{"compound": "zinc-blende Si₀.₅Ge₀.₅(110) slab", "space_group": "#216", "system": "hydrogen-terminated film, 17.8 Å thick", "method": "PBE", "surface energy γ relative to the bulk crystal and gas-phase H₂ [J m⁻²]": 0.241}
{"compound": "Ge", "space_group": "Ia-3", "system": "(110) surface, 7.3 Å film, hydrogen-capped", "method": "PBEsol+D3(BJ)", "remark": "doubtful: it includes the strain energy of another functional's geometry", "surface energy γ relative to the bulk crystal and gas-phase H₂ [J m⁻²]": 0.657}
{"compound": "zinc-blende SnC(110) slab", "space_group": "#216", "system": "hydrogen-terminated film, 5.3 Å thick", "method": "WC", "remark": "doubtful: it includes the strain energy of another functional's geometry", "surface energy γ relative to the bulk crystal and gas-phase H₂ [J m⁻²]": -0.304}
{"compound": "SnGe₂C₃(010) slab", "space_group": "#44", "system": "hydrogen-terminated film, 20.0 Å thick", "method": "PBEsol", "surface energy γ relative to the bulk crystal and gas-phase H₂ [J m⁻²]": -0.273}
{"compound": "zinc-blende SiC(110) slab", "system": "hydrogen-terminated film, 6.2 Å thick", "method": "PBE", "surface energy γ relative to the bulk crystal and gas-phase H₂ [J m⁻²]": -0.113}
{"compound": "SnSi₂(110) slab", "space_group": "#74", "system": "hydrogen-terminated film, 9.7 Å thick", "method": "rev-vdW-DF2", "remark": "doubtful: it includes the strain energy of another functional's geometry", "surface energy γ relative to the bulk crystal and gas-phase H₂ [J m⁻²]": 0.208}
{"compound": "SnSi2Ge3", "space_group": "P3m1", "system": "(11-20) surface, 4.1 Å film, hydrogen-capped", "method": "PBEsol", "surface energy γ relative to the bulk crystal and gas-phase H₂ [J m⁻²]": 0.231}
{"compound": "ordered Ge₀.₂₅Si₀.₇₅(100) slab", "space_group": "#42", "system": "hydrogen-terminated film, 9.7 Å thick", "method": "LDA", "surface energy γ relative to the bulk crystal and gas-phase H₂ [J m⁻²]": 0.065}
{"compound": "ordered Sn₀.₅Ge₀.₂₅Si₀.₂₅(112̄0) slab", "space_group": "#156", "system": "hydrogen-terminated film, 4.3 Å thick", "method": "PBEsol", "remark": "doubtful: it includes the strain energy of another functional's geometry", "surface energy γ relative to the bulk crystal and gas-phase H₂ [J m⁻²]": 0.216}
{"compound": "BC8 Si(110) slab", "system": "hydrogen-terminated film, 7.1 Å thick", "method": "PBEsol", "remark": "doubtful: it includes the strain energy of another functional's geometry", "surface energy γ relative to the bulk crystal and gas-phase H₂ [J m⁻²]": 0.149}
{"compound": "Si₅C(100) slab", "space_group": "#119", "system": "hydrogen-terminated film, 3.6 Å thick", "method": "r²SCAN", "surface energy γ relative to the bulk crystal and gas-phase H₂ [J m⁻²]": -0.188}
{"compound": "Ge₅Si(100) slab", "space_group": "#119", "system": "hydrogen-terminated film, 8.1 Å thick", "method": "PBE", "surface energy γ relative to the bulk crystal and gas-phase H₂ [J m⁻²]": 0.314}
{"compound": "GeSi₂(112̄0) slab", "space_group": "#156", "system": "hydrogen-terminated film, 7.8 Å thick", "method": "PBEsol", "surface energy γ relative to the bulk crystal and gas-phase H₂ [J m⁻²]": 0.223}
{"compound": "ordered Sn₀.₂₅Ge₀.₇₅(112̄0) slab", "space_group": "#156", "system": "hydrogen-terminated film, 6.2 Å thick", "method": "PET-OMAD-S (machine-learned potential)", "surface energy γ relative to the bulk crystal and gas-phase H₂ [J m⁻²]": 0.329}
{"compound": "α-Sn", "space_group": "Fd-3m", "system": "(110) surface, 9.3 Å film, hydrogen-capped", "method": "PET-OMAD-S (machine-learned potential)", "surface energy γ relative to the bulk crystal and gas-phase H₂ [J m⁻²]": 0.497}
{"compound": "ordered Sn₀.₂₅Si₀.₂₅Ge₀.₅(112̄0) slab", "space_group": "#160", "system": "hydrogen-terminated film, 4.1 Å thick", "method": "PBE+D3", "remark": "doubtful: it includes the strain energy of another functional's geometry", "surface energy γ relative to the bulk crystal and gas-phase H₂ [J m⁻²]": 0.335}
{"compound": "SnGe₅(100) slab", "space_group": "#12", "system": "hydrogen-terminated film, 12.5 Å thick", "method": "LDA", "remark": "doubtful: it includes the strain energy of another functional's geometry", "surface energy γ relative to the bulk crystal and gas-phase H₂ [J m⁻²]": 0.328}
{"compound": "Si₃GeSn₂(010) slab", "space_group": "#8", "system": "hydrogen-terminated film, 6.2 Å thick", "method": "PBE", "surface energy γ relative to the bulk crystal and gas-phase H₂ [J m⁻²]": 0.185}
{"compound": "diamond (C)", "system": "(111) surface plane, hydrogen-terminated film, 4.1 Å thick", "method": "r²SCAN", "surface energy γ relative to the bulk crystal and gas-phase H₂ [J m⁻²]": -0.939}
{"compound": "SnGeSi₄(112̄0) slab", "space_group": "#156", "system": "hydrogen-terminated film, 4.0 Å thick", "method": "LDA", "remark": "doubtful: it includes the strain energy of another functional's geometry", "surface energy γ relative to the bulk crystal and gas-phase H₂ [J m⁻²]": 0.125}
{"compound": "ordered Sn₀.₅Ge₀.₅(101̄0) slab", "space_group": "#186", "system": "hydrogen-terminated film, 11.1 Å thick", "method": "PBE", "remark": "doubtful: it includes the strain energy of another functional's geometry", "surface energy γ relative to the bulk crystal and gas-phase H₂ [J m⁻²]": 0.392}
{"compound": "ordered Si₀.₅Ge₀.₂₅Sn₀.₂₅(112̄0) slab", "space_group": "#160", "system": "hydrogen-terminated film, 8.1 Å thick", "method": "LDA", "remark": "doubtful: it includes the strain energy of another functional's geometry", "surface energy γ relative to the bulk crystal and gas-phase H₂ [J m⁻²]": 0.019}
{"compound": "ordered Ge₀.₇₅Si₀.₂₅(100) slab", "space_group": "#115", "system": "hydrogen-terminated film, 9.9 Å thick", "method": "PBEsol", "surface energy γ relative to the bulk crystal and gas-phase H₂ [J m⁻²]": 0.316}